Simulation summary

Task: estimate the r2SCAN result for a nearest-neighbor Si_N–Ti_Si pair in β-silicon nitride (charge +3, Cs symmetry, atom: the defect's Si, with 4 N and 1 Si as neighbours).
Answer: highest local vibrational mode (LVM) frequency with only this atom allowed to move 706 cm-1, second-highest vibrational wavenumber from the single-atom partial Hessian (all other atoms frozen) 579 cm-1 and Einstein-oscillator wavenumber ν̃_E for one atom vibrating along its axis of smallest force constant in an otherwise rigid lattice 451 cm-1

Task: estimate the HSE06 at r2SCAN's lattice result for a nearest-neighbor O_C–P_Si pair in 4H-silicon carbide (4H polytype, charge +1, Cs symmetry, atom: the defect's O, with 3 Si as neighbours).
Answer: highest local vibrational mode (LVM) frequency with only this atom allowed to move 554 cm-1

Q: What does r2SCAN give for B on Si's site next to interstitial Cu in diamond cubic Si (Fd-3m) (charge 0, C3v symmetry, atom: the defect's B, with 4 Si and 1 Cu as neighbours) (remark: further local modes may be missing)?
A: The highest local vibrational mode (LVM) frequency with only this atom allowed to move is 665 cm-1, the second-highest vibrational wavenumber from the single-atom partial Hessian (all other atoms frozen) is 453 cm-1 and the Einstein-oscillator wavenumber ν̃_E for one atom vibrating along its axis of smallest force constant in an otherwise rigid lattice is 451 cm-1.

Task: estimate the r2SCAN result for a nearest-neighbor Y_Zr–Hᵢ pair in ordered Hf₀.₅Zr₀.₅O₂ (Pc) (polar orthorhombic phase, Hf and Zr in alternate (001) planes, charge -2, C1 symmetry, atom: the defect's H, with 1 Hf, 1 Zr, 5 O and 1 Y as neighbours).
Answer: highest local vibrational mode (LVM) frequency with only this atom allowed to move 1448 cm-1, second-highest vibrational wavenumber from the single-atom partial Hessian (all other atoms frozen) 1215 cm-1 and Einstein-oscillator wavenumber ν̃_E for one atom vibrating along its axis of smallest force constant in an otherwise rigid lattice 1076 cm-1

Task: estimate the r2SCAN result for a nearest-neighbor V_Hf–Hᵢ pair in hafnon (hafnium silicate) (charge -3, C1 symmetry, atom: the defect's H, with 1 O as neighbours).
Answer: highest local vibrational mode (LVM) frequency with only this atom allowed to move 3467 cm-1, second-highest vibrational wavenumber from the single-atom partial Hessian (all other atoms frozen) 871 cm-1 and Einstein-oscillator wavenumber ν̃_E for one atom vibrating along its axis of smallest force constant in an otherwise rigid lattice 422 cm-1

Q: What does PBEsol at r2SCAN's lattice give for a nearest-neighbor Ga_Si–N_O pair in quartz (silica) (P3₂21) (charge 0, C1 symmetry, atom: the defect's N, with 1 Si and 1 Ga as neighbours)?
A: The highest local vibrational mode (LVM) frequency with only this atom allowed to move is 761 cm-1.

Q: What does r2SCAN give for Fᵢ in gallium nitride (charge +1, C1 symmetry, atom: the defect's F, with 1 N and 1 Ga as neighbours)?
A: The highest local vibrational mode (LVM) frequency with only this atom allowed to move is 628 cm-1, the second-highest vibrational wavenumber from the single-atom partial Hessian (all other atoms frozen) is 259 cm-1 and the Einstein-oscillator wavenumber ν̃_E for one atom vibrating along its axis of smallest force constant in an otherwise rigid lattice is 103 cm-1.

Task: estimate the r2SCAN result for a nearest-neighbor N_O–N_O pair in IGZO (P2/m) (Ga and Zn ordered in rows, charge -1, C1 symmetry, atom: the defect's N with the longer distance to its nearest Ga, with 2 Ga and 2 Zn as neighbours).
Answer: highest local vibrational mode (LVM) frequency with only this atom allowed to move 649 cm-1, second-highest vibrational wavenumber from the single-atom partial Hessian (all other atoms frozen) 567 cm-1 and Einstein-oscillator wavenumber ν̃_E for one atom vibrating along its axis of smallest force constant in an otherwise rigid lattice 362 cm-1

Q: What does r2SCAN give for Oᵢ in alpha-alumina (charge -2, C2 symmetry, atom: the defect's O, with 4 Al and 3 O as neighbours)?
A: The highest local vibrational mode (LVM) frequency with only this atom allowed to move is 761 cm-1, the second-highest vibrational wavenumber from the single-atom partial Hessian (all other atoms frozen) is 592 cm-1 and the Einstein-oscillator wavenumber ν̃_E for one atom vibrating along its axis of smallest force constant in an otherwise rigid lattice is 556 cm-1.

Task: estimate the r2SCAN result for a nearest-neighbor Si_Hf–Oᵢ pair in monoclinic hafnium oxide (P2₁/c) (charge +1, at a 3-fold site of O, C1 symmetry, atom: the defect's O, with 1 O, 1 Si and 1 Hf as neighbours).
Answer: highest local vibrational mode (LVM) frequency with only this atom allowed to move 775 cm-1, second-highest vibrational wavenumber from the single-atom partial Hessian (all other atoms frozen) 506 cm-1 and Einstein-oscillator wavenumber ν̃_E for one atom vibrating along its axis of smallest force constant in an otherwise rigid lattice 266 cm-1

Q: What does r2SCAN give for a nearest-neighbor Fᵢ–Oᵢ pair in zinc-blende Si₀.₅Ge₀.₅ (F-43m) (an ordered alloy, charge -1, Cs symmetry, atom: the defect's O, with 1 Si and 1 Ge as neighbours) (remark: the defect has a further local mode, which wasn't calculated)?
A: The highest local vibrational mode (LVM) frequency with only this atom allowed to move is 827 cm-1, the second-highest vibrational wavenumber from the single-atom partial Hessian (all other atoms frozen) is 480 cm-1 and the Einstein-oscillator wavenumber ν̃_E for one atom vibrating along its axis of smallest force constant in an otherwise rigid lattice is 159 cm-1.

Q: What does r2SCAN give for Hᵢ in aluminum arsenide (charge +1, Cs but nearly C3v symmetry, atom: the defect's H, with 1 As and 1 Al as neighbours)?
A: The highest local vibrational mode (LVM) frequency with only this atom allowed to move is 2130 cm-1, the second-highest vibrational wavenumber from the single-atom partial Hessian (all other atoms frozen) is 284 cm-1 and the Einstein-oscillator wavenumber ν̃_E for one atom vibrating along its axis of smallest force constant in an otherwise rigid lattice is 277 cm-1.

Q: What does r2SCAN give for P_Ga in gallium phosphide (charge +2, Td symmetry, atom: the defect's P, with 4 P as neighbours) (remark: further local modes may be missing)?
A: The highest local vibrational mode (LVM) frequency with only this atom allowed to move is 343 cm-1, the second-highest vibrational wavenumber from the single-atom partial Hessian (all other atoms frozen) is 343 cm-1 and the Einstein-oscillator wavenumber ν̃_E for one atom vibrating along its axis of smallest force constant in an otherwise rigid lattice is 343 cm-1.

Q: What does r2SCAN give for Cᵢ in germanium (at the measured lattice, charge +1, C2v symmetry, atom: the defect's C, with 3 Ge as neighbours)?
A: The highest local vibrational mode (LVM) frequency with only this atom allowed to move is 715 cm-1, the second-highest vibrational wavenumber from the single-atom partial Hessian (all other atoms frozen) is 700 cm-1 and the Einstein-oscillator wavenumber ν̃_E for one atom vibrating along its axis of smallest force constant in an otherwise rigid lattice is 238 cm-1.

Q: What does r2SCAN give for a nearest-neighbor B_N–Hᵢ pair in h-boron nitride (P6₃/mmc) (at the measured lattice, charge -1, Cs symmetry, atom: the defect's B, with 1 H and 3 B as neighbours)?
A: The highest local vibrational mode (LVM) frequency with only this atom allowed to move is 1098 cm-1, the second-highest vibrational wavenumber from the single-atom partial Hessian (all other atoms frozen) is 1086 cm-1 and the Einstein-oscillator wavenumber ν̃_E for one atom vibrating along its axis of smallest force constant in an otherwise rigid lattice is 608 cm-1.

Task: estimate the HSE06 at r2SCAN's lattice result for a nearest-neighbor C_N–C_N pair in sinoite (disilicon dinitride oxide) (charge 0, C1 symmetry, atom: one of the defect's two C, with 3 Si as neighbours).
Answer: highest local vibrational mode (LVM) frequency with only this atom allowed to move 922 cm-1

Q: What does r2SCAN give for Sn on Ga's site next to interstitial H in beta-Ga2O3 (C2/m) (charge 0, at a 6-fold site of Ga, Cs symmetry, atom: the defect's H, with 2 Ga as neighbours)?
A: The highest local vibrational mode (LVM) frequency with only this atom allowed to move is 1659 cm-1, the second-highest vibrational wavenumber from the single-atom partial Hessian (all other atoms frozen) is 1514 cm-1 and the Einstein-oscillator wavenumber ν̃_E for one atom vibrating along its axis of smallest force constant in an otherwise rigid lattice is 1019 cm-1.

Task: estimate the r2SCAN result for interstitial O in monoclinic ZrO2 (P21/c) (charge +2, C1 symmetry, atom: the defect's O, with 2 O and 2 Zr as neighbours).
Answer: highest local vibrational mode (LVM) frequency with only this atom allowed to move 642 cm-1, second-highest vibrational wavenumber from the single-atom partial Hessian (all other atoms frozen) 501 cm-1 and Einstein-oscillator wavenumber ν̃_E for one atom vibrating along its axis of smallest force constant in an otherwise rigid lattice 343 cm-1

Q: What does r2SCAN give for Oᵢ in tetragonal rutile tin dioxide (charge 0, C2 symmetry, atom: the defect's O, with 1 O and 2 Sn as neighbours)?
A: The highest local vibrational mode (LVM) frequency with only this atom allowed to move is 680 cm-1, the second-highest vibrational wavenumber from the single-atom partial Hessian (all other atoms frozen) is 500 cm-1 and the Einstein-oscillator wavenumber ν̃_E for one atom vibrating along its axis of smallest force constant in an otherwise rigid lattice is 291 cm-1.